| Formula | System | Theory | Remark | Result |
|---|---|---|---|---|
| Ti on a Ni site at the Σ7 (321)[-111] symmetric tilt grain boundary of CsCl-structured NiAl | one solute atom per 0.92 nm² | RPBE | not checked against measurements | segregation energy from a substitutional site in bulk NiAl (negative if bound) (most stable site) -1.01 eV |
| Ti substituting for Al at the coincidence interface of NiAl(110) with N-terminated wurtzite AlN(000-1) | substituting on the most open Al site, one solute atom per 0.93 nm², matched at 8:11 surface cells, rotated by 12.4°, AlN strained by 3.7% and -2.7% | DFT-r2SCAN | not checked against measurements; an idealized interface, with no sites tried inside the AlN | segregation energy from a substitutional site in bulk NiAl (negative if bound) -0.31 eV |